Calculated properties

| compound | case | functional | remark | binding energy (positive if bound) relative to 4 separate atoms of interstitial H 6.5 Å into the Si (Fermi level at the CBM of Si) [eV] |
|---|---|---|---|---|
| Si vacancy with added 4 H near the interface of HfO2/SiO2 on Si(001) | 3.0 Å inside the Si from interface 1, where its top (001) surface meets SiO2 | HSE | one site in one model; not checked against measurements | 7.77 |